Calculated properties

When monoclinic SrInClBr2 (P21/m, monoclinic) is calculated with PBEsol, the me* is 0.96 m₀. When rhombohedral V2Ru3Ge2 (R3m, rhombohedral) is calculated with PET-OMAD-S (machine-learned potential), the bulk modulus is 218 GPa.